Simulation summary

## the reaction cyclo[CCCH2CH2CCHCH2CH]* + O* → cyclo[CCCH2CH2CCCH2CH]* + OH* on Ir(111)
harmonic transition-state theory on rev-vdW-DF2 results
remark: this method missed its lab check on barriers
log10 k_fwd (s⁻¹ per site, unit coverages) at 200 °C: -0.1
log10 k_fwd (s⁻¹ per site, unit coverages) at 300 °C: 2.3
log10 k_fwd (s⁻¹ per site, unit coverages) at 400 °C: 4.0
log10 of the backward rate constant in site⁻¹ s⁻¹ at 300 °C and unit coverages: 3.6

## surface reaction RuOF₄(ads) + Si(ads) → RuOF₃(ads) + SiF(ads) on Ru(0001)
harmonic transition-state theory on r²SCAN+rVV10//rev-vdW-DF2 results
remark: the same calculation in rev-vdW-DF2 missed its lab check on barriers
log10 k_fwd (s⁻¹ per site, unit coverages) at 200 °C: 7.7
log10 k_fwd (s⁻¹ per site, unit coverages) at 300 °C: 8.7
log10 k_fwd (s⁻¹ per site, unit coverages) at 400 °C: 9.4
log10 of the backward rate constant in site⁻¹ s⁻¹ at 300 °C and unit coverages: -6.8

## breakdown of IrH(PF₃)₄ already adsorbed on Al/Ir-terminated IrAl(110) into IrH(PF₃)₃* and PF₃*
harmonic transition-state theory on r²SCAN+rVV10//rev-vdW-DF2 results
remark: the same calculation in rev-vdW-DF2 missed its lab check on barriers; a lower path, on which other bonds change too, may exist
base-10 logarithm of the forward reaction rate constant in s⁻¹ at 200 °C: 4.6
base-10 logarithm of the forward reaction rate constant in s⁻¹ at 300 °C: 5.9
base-10 logarithm of the forward reaction rate constant in s⁻¹ at 400 °C: 6.8
log10 of the backward rate constant in site⁻¹ s⁻¹ at 300 °C and unit coverages: -26.8
log10 of the reactive sticking coefficient at 300 °C: -6.1

## reaction Rh(C2H4)2(Cp)* → Rh(cyclo[CCHCHCHCH])(C2H4)2* + H* on Rh(111) precovered with 10.2 O per nm², slab cell with a surface area of 1.57 nm²
harmonic transition-state theory on RPBE//rev-vdW-DF2 results
remark: includes a transfer of charge that depends on the cell, and is probably overstated; may be too fast, as any rise to the separated fragments isn't counted; the reactant is unbound in this method, so this means little
base-10 logarithm of the forward reaction rate constant in s⁻¹ at 200 °C: 4.8
base-10 logarithm of the forward reaction rate constant in s⁻¹ at 300 °C: 6.2
base-10 logarithm of the forward reaction rate constant in s⁻¹ at 400 °C: 7.2

## the reaction Pt(CH3C(O)CHC(CH2)O)* → Pt* + CH3C(O)CHC(CH2)O* on Si-terminated PtSi(011) (axes b < a < c)
harmonic transition-state theory on RPBE//rev-vdW-DF2 results
base-10 logarithm of the forward reaction rate constant in s⁻¹ at 200 °C: 9.0
base-10 logarithm of the forward reaction rate constant in s⁻¹ at 300 °C: 9.6
base-10 logarithm of the forward reaction rate constant in s⁻¹ at 400 °C: 10.0
log10 of the backward rate constant in site⁻¹ s⁻¹ at 300 °C and unit coverages: 10.7

## elementary step CCHCO* + * → CHC* + CO* on Mo(110)
harmonic transition-state theory on optB88-vdW//rev-vdW-DF2 results
remark: the same calculation in rev-vdW-DF2 missed its lab check on barriers
base-10 logarithm of the forward reaction rate constant in s⁻¹ at 200 °C: 5.7
base-10 logarithm of the forward reaction rate constant in s⁻¹ at 300 °C: 7.1
base-10 logarithm of the forward reaction rate constant in s⁻¹ at 400 °C: 8.0
log10 of the backward rate constant in site⁻¹ s⁻¹ at 300 °C and unit coverages: 0.5

## the reaction CH3* → CH2* + H* on Si-terminated TiSi(210) (axes b < c < a)
harmonic transition-state theory on r²SCAN+rVV10//rev-vdW-DF2 results
remark: the same calculation in rev-vdW-DF2 missed its lab check on barriers
base-10 logarithm of the forward reaction rate constant in s⁻¹ at 200 °C: 4.4
base-10 logarithm of the forward reaction rate constant in s⁻¹ at 300 °C: 6.0
base-10 logarithm of the forward reaction rate constant in s⁻¹ at 400 °C: 7.1
log10 of the backward rate constant in site⁻¹ s⁻¹ at 300 °C and unit coverages: 4.9

## Co(CO)₃(NO)* → Co(CO)₃* + NO* on O-precovered, Si-terminated CoSi₂(111) (2.7 O/nm²), slab cell with a surface area of 1.12 nm²
harmonic transition-state theory on RPBE//rev-vdW-DF2 results
remark: the surface itself rearranges; DFT didn't follow the whole path; the reactant is unbound in this method, so this means little
base-10 logarithm of the forward reaction rate constant in s⁻¹ at 200 °C: 1.2
base-10 logarithm of the forward reaction rate constant in s⁻¹ at 300 °C: 3.1
base-10 logarithm of the forward reaction rate constant in s⁻¹ at 400 °C: 4.4

## *AlH(CH₃)₂Br → *AlH(CH₃)₂ + *Br on Al₃Ti(110) (Al-terminated)
harmonic transition-state theory on RPBE//rev-vdW-DF2 results
base-10 logarithm of the forward reaction rate constant in s⁻¹ at 200 °C: 11.4
base-10 logarithm of the forward reaction rate constant in s⁻¹ at 300 °C: 11.7
base-10 logarithm of the forward reaction rate constant in s⁻¹ at 400 °C: 11.9
log10 of the backward rate constant in site⁻¹ s⁻¹ at 300 °C and unit coverages: 10.1

## the reaction CH3CH2CH2CH2* → CH3CH2CH2CH* + H* on Si-terminated NbSi2(10-12)
harmonic transition-state theory on optB88-vdW//rev-vdW-DF2 results
remark: the same calculation in rev-vdW-DF2 missed its lab check on barriers; the barrier may be too low, as DFT didn't follow the whole path
base-10 logarithm of the forward reaction rate constant in s⁻¹ at 200 °C: 4.5
base-10 logarithm of the forward reaction rate constant in s⁻¹ at 300 °C: 6.0
base-10 logarithm of the forward reaction rate constant in s⁻¹ at 400 °C: 7.1
log10 of the backward rate constant in site⁻¹ s⁻¹ at 300 °C and unit coverages: 6.1

## AlH(CH₃)₂Cl* → AlH(CH₃)₂* + Cl* on the Al-terminated θ-CuAl₂(001) surface
harmonic transition-state theory on optB88-vdW//rev-vdW-DF2 results
remark: the same calculation in rev-vdW-DF2 missed its lab check on barriers; an adsorbate has partly split
base-10 logarithm of the forward reaction rate constant in s⁻¹ at 200 °C: 9.7
base-10 logarithm of the forward reaction rate constant in s⁻¹ at 300 °C: 10.2
base-10 logarithm of the forward reaction rate constant in s⁻¹ at 400 °C: 10.6

## reaction SiH2OCH(CH2N(CH3)2)(CH3)* → SiHOCH(CH2N(CH3)2)(CH3)* + H* on Ni/Si-terminated NiSi(010) (axes b < a < c)
harmonic transition-state theory on rev-vdW-DF2 results
remark: this method missed its lab check on barriers; further bonds break past the saddle
base-10 logarithm of the forward reaction rate constant in s⁻¹ at 200 °C: 10.5
base-10 logarithm of the forward reaction rate constant in s⁻¹ at 300 °C: 11.0
base-10 logarithm of the forward reaction rate constant in s⁻¹ at 400 °C: 11.4
log10 of the backward rate constant in site⁻¹ s⁻¹ at 300 °C and unit coverages: 7.1

## *CH₂CHC → *CHCHC + *H on Al₃Ta(110) (Al-terminated)
harmonic transition-state theory on optB88-vdW//rev-vdW-DF2 results
remark: the same calculation in rev-vdW-DF2 missed its lab check on barriers
base-10 logarithm of the forward reaction rate constant in s⁻¹ at 200 °C: 1.8
base-10 logarithm of the forward reaction rate constant in s⁻¹ at 300 °C: 3.7
base-10 logarithm of the forward reaction rate constant in s⁻¹ at 400 °C: 5.2
log10 of the backward rate constant in site⁻¹ s⁻¹ at 300 °C and unit coverages: 5.1

## Langmuir–Hinshelwood reaction between NH₃* and F* giving NH₂* and HF* on Mo/N-terminated beta-Mo₂N(001)
harmonic transition-state theory on RPBE//rev-vdW-DF2 results
remark: the program warned about an electronic state; a lower minimum lies just before the saddle
log10 k_fwd (s⁻¹ per site, unit coverages) at 200 °C: -2.2
log10 k_fwd (s⁻¹ per site, unit coverages) at 300 °C: 0.3
log10 k_fwd (s⁻¹ per site, unit coverages) at 400 °C: 2.1

## WOF(ads) → WO(ads) + F(ads) on the W(110) surface
harmonic transition-state theory on rev-vdW-DF2 results
remark: this method missed its lab check on barriers
base-10 logarithm of the forward reaction rate constant in s⁻¹ at 200 °C: -0.6
base-10 logarithm of the forward reaction rate constant in s⁻¹ at 300 °C: 1.7
base-10 logarithm of the forward reaction rate constant in s⁻¹ at 400 °C: 3.3
log10 of the backward rate constant in site⁻¹ s⁻¹ at 300 °C and unit coverages: 10.9

## loss of hydrogen from SiHOCH(CH₂N(CH₃)₂)(CH₃)* to form SiOCH(CH₂N(CH₃)₂)(CH₃)* and H* on the Si-terminated (111) facet of NiSi₂
harmonic transition-state theory on r²SCAN+rVV10//rev-vdW-DF2 results
remark: the same calculation in rev-vdW-DF2 missed its lab check on barriers
base-10 logarithm of the forward reaction rate constant in s⁻¹ at 200 °C: 10.6
base-10 logarithm of the forward reaction rate constant in s⁻¹ at 300 °C: 11.1
base-10 logarithm of the forward reaction rate constant in s⁻¹ at 400 °C: 11.4
log10 of the backward rate constant in site⁻¹ s⁻¹ at 300 °C and unit coverages: 10.0

## MoF₆* + H* -> MoF₅* + HF* step on the Si-terminated tetragonal MoSi₂(112) slab
harmonic transition-state theory on rev-vdW-DF2 results
remark: this method missed its lab check on barriers; a much lower path may exist; only an estimate, as no saddle converged; further bonds break past the saddle
log10 k_fwd (s⁻¹ per site, unit coverages) at 200 °C: -10.7
log10 k_fwd (s⁻¹ per site, unit coverages) at 300 °C: -6.4
log10 k_fwd (s⁻¹ per site, unit coverages) at 400 °C: -3.4
log10 of the backward rate constant in site⁻¹ s⁻¹ at 300 °C and unit coverages: 0.3

## RhHCl₂* → RhCl₂* + H* on Al/Rh-terminated RhAl(110)
harmonic transition-state theory on RPBE//rev-vdW-DF2 results
base-10 logarithm of the forward reaction rate constant in s⁻¹ at 200 °C: 11.0
base-10 logarithm of the forward reaction rate constant in s⁻¹ at 300 °C: 11.4
base-10 logarithm of the forward reaction rate constant in s⁻¹ at 400 °C: 11.7
log10 of the backward rate constant in site⁻¹ s⁻¹ at 300 °C and unit coverages: 8.2

## HCO* → CO* + H* on C49 TiSi₂(021) (Si-terminated, a < c < b setting)
harmonic transition-state theory on rev-vdW-DF2 results
remark: this method missed its lab check on barriers
base-10 logarithm of the forward reaction rate constant in s⁻¹ at 200 °C: 4.9
base-10 logarithm of the forward reaction rate constant in s⁻¹ at 300 °C: 6.3
base-10 logarithm of the forward reaction rate constant in s⁻¹ at 400 °C: 7.3
log10 of the backward rate constant in site⁻¹ s⁻¹ at 300 °C and unit coverages: 4.2

## elementary step c-(CH₂CHCHCHCHCH)* → C₆H₆* + H* over Co(0001)
harmonic transition-state theory on optB88-vdW//rev-vdW-DF2 results
remark: the same calculation in rev-vdW-DF2 missed its lab check on barriers
base-10 logarithm of the forward reaction rate constant in s⁻¹ at 200 °C: 9.3
base-10 logarithm of the forward reaction rate constant in s⁻¹ at 300 °C: 10.0
base-10 logarithm of the forward reaction rate constant in s⁻¹ at 400 °C: 10.5
log10 of the backward rate constant in site⁻¹ s⁻¹ at 300 °C and unit coverages: 3.6

## Al(CH₃)₃Cl* → Al(CH₃)₃* + Cl* on Al/Ni-terminated NiAl(110)
harmonic transition-state theory on r²SCAN+rVV10//rev-vdW-DF2 results
remark: the same calculation in rev-vdW-DF2 missed its lab check on barriers; only an estimate, as no saddle converged
base-10 logarithm of the forward reaction rate constant in s⁻¹ at 200 °C: 11.3
base-10 logarithm of the forward reaction rate constant in s⁻¹ at 300 °C: 11.8
base-10 logarithm of the forward reaction rate constant in s⁻¹ at 400 °C: 12.1
log10 of the backward rate constant in site⁻¹ s⁻¹ at 300 °C and unit coverages: 8.3

## reaction Zr(CH3NCH2)(N(CH3)2)3* → Zr(N(CH3)2)3* + CH3NCH2* on Si-terminated ZrSi2(021) (axes c < a < b)
harmonic transition-state theory on r²SCAN+rVV10//rev-vdW-DF2 results
remark: the same calculation in rev-vdW-DF2 missed its lab check on barriers
base-10 logarithm of the forward reaction rate constant in s⁻¹ at 200 °C: -1.4
base-10 logarithm of the forward reaction rate constant in s⁻¹ at 300 °C: 1.3
base-10 logarithm of the forward reaction rate constant in s⁻¹ at 400 °C: 3.1
log10 of the backward rate constant in site⁻¹ s⁻¹ at 300 °C and unit coverages: 2.0

## *CH₃CHCH → *CH₃CCH + *H on Mo₃Si(110) (Si-terminated)
harmonic transition-state theory on rev-vdW-DF2 results
remark: this method missed its lab check on barriers
base-10 logarithm of the forward reaction rate constant in s⁻¹ at 200 °C: 6.6
base-10 logarithm of the forward reaction rate constant in s⁻¹ at 300 °C: 7.7
base-10 logarithm of the forward reaction rate constant in s⁻¹ at 400 °C: 8.5
log10 of the backward rate constant in site⁻¹ s⁻¹ at 300 °C and unit coverages: 9.4

## CH₂NH₂* → CHNH₂* + H* on Al/Sc-terminated Al₃Sc(111)
harmonic transition-state theory on optB88-vdW//rev-vdW-DF2 results
remark: the same calculation in rev-vdW-DF2 missed its lab check on barriers
base-10 logarithm of the forward reaction rate constant in s⁻¹ at 200 °C: 2.1
base-10 logarithm of the forward reaction rate constant in s⁻¹ at 300 °C: 4.0
base-10 logarithm of the forward reaction rate constant in s⁻¹ at 400 °C: 5.3
log10 of the backward rate constant in site⁻¹ s⁻¹ at 300 °C and unit coverages: 1.3

## the reaction CH2CCH2* → CH2C* + CH2* on Cu(111)
harmonic transition-state theory on rev-vdW-DF2 results
remark: this method missed its lab check on barriers
base-10 logarithm of the forward reaction rate constant in s⁻¹ at 200 °C: 0.2
base-10 logarithm of the forward reaction rate constant in s⁻¹ at 300 °C: 2.5
base-10 logarithm of the forward reaction rate constant in s⁻¹ at 400 °C: 4.1
log10 of the backward rate constant in site⁻¹ s⁻¹ at 300 °C and unit coverages: 10.1
log10 of the reactive sticking coefficient at 300 °C: -9.3

## CH₃CCHC(CH₃)O* → CH₃CCHCCH₃* + O* on Co/Si-terminated CoSi(100)
harmonic transition-state theory on optB88-vdW//rev-vdW-DF2 results
remark: the same calculation in rev-vdW-DF2 missed its lab check on barriers
base-10 logarithm of the forward reaction rate constant in s⁻¹ at 200 °C: 7.8
base-10 logarithm of the forward reaction rate constant in s⁻¹ at 300 °C: 8.8
base-10 logarithm of the forward reaction rate constant in s⁻¹ at 400 °C: 9.4
log10 of the backward rate constant in site⁻¹ s⁻¹ at 300 °C and unit coverages: 7.2

## the reaction CH3C(CH3)CH3* → CH3C(CH2)CH3* + H* on Si-terminated tetragonal WSi2(112)
harmonic transition-state theory on rev-vdW-DF2 results
remark: this method missed its lab check on barriers
base-10 logarithm of the forward reaction rate constant in s⁻¹ at 200 °C: -5.0
base-10 logarithm of the forward reaction rate constant in s⁻¹ at 300 °C: -2.0
base-10 logarithm of the forward reaction rate constant in s⁻¹ at 400 °C: 0.2
log10 of the backward rate constant in site⁻¹ s⁻¹ at 300 °C and unit coverages: 0.1

## the reaction SiCl* → Cl* + Si* on Si-terminated MnP-type RhSi(011) (axes b < a < c)
harmonic transition-state theory on RPBE//rev-vdW-DF2 results
base-10 logarithm of the forward reaction rate constant in s⁻¹ at 200 °C: 7.1
base-10 logarithm of the forward reaction rate constant in s⁻¹ at 300 °C: 8.0
base-10 logarithm of the forward reaction rate constant in s⁻¹ at 400 °C: 8.6
log10 of the backward rate constant in site⁻¹ s⁻¹ at 300 °C and unit coverages: 5.7

## reaction AlH(N(CH3)3)* → AlH* + N(CH3)3* on Al-terminated γ-TiAl(110)
harmonic transition-state theory on RPBE//rev-vdW-DF2 results
base-10 logarithm of the forward reaction rate constant in s⁻¹ at 200 °C: 10.8
base-10 logarithm of the forward reaction rate constant in s⁻¹ at 300 °C: 11.3
base-10 logarithm of the forward reaction rate constant in s⁻¹ at 400 °C: 11.6
log10 of the backward rate constant in site⁻¹ s⁻¹ at 300 °C and unit coverages: 8.7

## elementary step CH₃N(C)CH₂C(CH)O* + * → CH₃N(C)CH₂CO* + CH* on Ni(111)
harmonic transition-state theory on rev-vdW-DF2 results
remark: this method missed its lab check on barriers
base-10 logarithm of the forward reaction rate constant in s⁻¹ at 200 °C: 6.5
base-10 logarithm of the forward reaction rate constant in s⁻¹ at 300 °C: 7.7
base-10 logarithm of the forward reaction rate constant in s⁻¹ at 400 °C: 8.6
log10 of the backward rate constant in site⁻¹ s⁻¹ at 300 °C and unit coverages: 6.7

## the reaction Ni(EtCp)* → Ni* + (EtCp)* on Ni-terminated δ-Ni2Si(100) (axes b < a < c)
harmonic transition-state theory on RPBE//rev-vdW-DF2 results
base-10 logarithm of the forward reaction rate constant in s⁻¹ at 200 °C: 5.4
base-10 logarithm of the forward reaction rate constant in s⁻¹ at 300 °C: 6.8
base-10 logarithm of the forward reaction rate constant in s⁻¹ at 400 °C: 7.7
log10 of the backward rate constant in site⁻¹ s⁻¹ at 300 °C and unit coverages: 8.8